## RaLi4Sb2 (R-3m), +1% equibiaxial strain in (0001)
HSEsol results
lowest optical-branch frequency at the BZ center (negative for an imaginary mode): 60.69 cm⁻¹

## HgRbLiTe (F-43m)
GGA-PBEsol results
lowest optical-branch frequency at the BZ center (negative for an imaginary mode): 45.61 cm⁻¹
average electronic part of the relative permittivity: 8.695
strong-absorption edge at α = 10 × 10⁴ cm⁻¹: 1.909 eV
reflectivity R(λ = 589 nm): 42.93 %
refractive index n (λ = 589 nm): 4.576
extinction coefficient at 589 nm: 0.990

## corundum-type manganic oxide
r²SCAN results
lowest optical-branch frequency at the BZ center (negative for an imaginary mode): -286.0 cm⁻¹

## AlGa2BAs4 (R3m)
PET-OMAD-S (machine-learned potential) results
lowest optical-branch frequency at the BZ center (negative for an imaginary mode): 50.50 cm⁻¹

## ordered Rb0.5Cs0.25K0.25AgSe (C2/m), at the lattice parameters of Rb2CsKAg4Te4
HSE results
lowest optical-branch frequency at the BZ center (negative for an imaginary mode): 28.06 cm⁻¹

## Cd4LaY (F-43m), on the lattice of Mg4LaY
PET-OMAD-S (machine-learned potential) results
lowest optical-branch frequency at the BZ center (negative for an imaginary mode): 46.43 cm⁻¹

## Al2AuTi3 (P4/mmm)
HSE12 results
lowest optical-branch frequency at the BZ center (negative for an imaginary mode): 89.91 cm⁻¹

## Ba2Tl2O5 (Ima2), +2.4% biaxial strain in the (001) plane
PET-MAD-S 1.6 (machine-learned potential) results
lowest optical-branch frequency at the BZ center (negative for an imaginary mode): -176.8 cm⁻¹

## MnNi3S4 (P-43m), -0.75% biaxial strain in the (110) plane
r²SCAN results
lowest optical-branch frequency at the BZ center (negative for an imaginary mode): 124.8 cm⁻¹

## Ag2VPO6 (C2/m), -2% biaxial strain in the (010) plane
r²SCAN results
lowest optical-branch frequency at the BZ center (negative for an imaginary mode): 11.22 cm⁻¹
average electronic part of the relative permittivity: 4.786
direction-averaged n(0): 2.188

## ordered CdS0.4Se0.4Te0.2 (R3m)
GGA-PBEsol results
lowest optical-branch frequency at the BZ center (negative for an imaginary mode): 21.70 cm⁻¹

## HgCd5S6 (P31m)
GGA-PBEsol results
lowest optical-branch frequency at the BZ center (negative for an imaginary mode): 36.14 cm⁻¹
average lattice thermal conductivity at 300 K: 3.978 W/(m·K)
κ_L,c(300 K): 4.374 W/(m·K)